Calculated properties

Cr1 V4 (R-3m, rhombohedral), shear strain of +2.25% between the [11-20] and [0001] directions / MACE-MPA-0 (machine-learned potential) / E_strained − E_unstrained 1.627 meV per atom / τ_shear 1.786 GPa
Ca1 Mg6 Sc1 (P-6m2, hexagonal) / PBEsol / lowest zone-center optical phonon frequency (negative if imaginary) 80.39 cm⁻¹ / ρph(300 K) in the ab plane 18.77 μΩ·cm / phonon-induced electrical resistivity in the c direction at 300 K 22.27 μΩ·cm / total EPC strength λ 0.259 / electron mean free path at 300 K 7.962 nm
ordered Cd0.6Mg0.4Se (R3m, rhombohedral), shear strain of +2.4% between the [1-100] and [11-20] directions / PBEsol / E_strained − E_unstrained 0.871 meV per atom / τ_shear 0.425 GPa
Ga1 Ir1 Mg1 Zr1 (F-43m, cubic) / GW (G0W0@PBE) / calculated E_gap 1.32 eV
Pb3 Sn2 Te6 Zn1 (Amm2, orthorhombic) / LDA / calculated E_gap 0.00 eV
V5Si (Cmmm) / LDA (remark: doubtful: it includes the strain energy of another functional's geometry) / E_f -0.24 eV atom⁻¹
Mg2 Pd1 Pt1 (Cmmm, orthorhombic) / RPA@r2SCAN / E_f -0.82 eV atom⁻¹
Mn1 Pb4 (Im-3m, cubic) / HSE06 / single-crystal elastic constant C44 14.05 GPa / largest on-site spin moment 4.361 μ_B / Poisson's ratio (Voigt–Reuss–Hill average) 0.306 / longitudinal wave speed cL in a polycrystal 2.579 km/s / S-wave velocity of the polycrystalline material 1.364 km/s / Debye temperature derived from elastic moduli 145.3 K
CdHg5S4Te2 (P3m1) / PBEsol / bulk modulus K 51 GPa
CaScAu2Ga2 (P-3m1) / HSE06 / V/N 20.4 Å^3/atom
Co1 Ir1 Mo2 Ru2 Si6 (Fmm2, orthorhombic), shear strain of +1.2% between the [010] and [001] directions / optB88-vdW / D(E) averaged from about 0.4 eV below to about 0.4 eV above EF 0.447 states/eV per atom
SnSi7 (P3m1), +3.6% biaxial strain in the (0001) plane, other dimensions held / r2SCAN / D(E) averaged from about 0.2 eV below to about 0.2 eV above EF 0.032 states/eV per atom / E_strained − E_unstrained 35.06 meV per atom / avg. in-plane stress (+ = tension) 6.637 GPa